r²SCAN-L gives Ga substituting for In (next to 4 In and 8 Ti) in Ti5In3 [Cmmm] (1 in 12) a density of states within about 0.4 eV of the Fermi level of 1.201 states/eV per atom.